Simulation summary

C_O-H complex near the amorphous Al<sub>2</sub>O<sub>3</sub>/bixbyite In<sub>2</sub>O<sub>3</sub>(001) interface, in bixbyite In<sub>2</sub>O<sub>3</sub>, 2.5 Å from interface 1 by HSE06 (remark: one site in one model; the passivant doesn't stay bonded at the defect; its depth differs with its charge) => total spin magnetization in charge state +3 0.00 μB
interstitial O near the interface of orthorhombic Hf0.5Zr0.5O2(100) on amorphous Al2O3, 2.4 Å into the amorphous Al2O3 from interface 1, bonded to 4 Al at charge 0, bonded to 3 Al at charge -2 by HSE06 (remark: one site in one model) => total spin magnetization in charge state -1 1 μB, shortest bond length of the O atom, to Al, charge state -1 1.778 Å, net atomic charge on the O atom from IAO population analysis, charge state -1 -0.78 e, largest atomic Hirshfeld spin population, on O, charge state -1 0.54 μB